Calculated properties

At the r²SCAN with HSE06 band edges level, F substituting for S in Y4N2S3 (space group Pnnm, orthorhombic) (Wyckoff position 4g (0.3, 0.8, 0)) (remark: further charges may be stable) shows a (0/1+) donor level below the conduction band of 0.05 eV.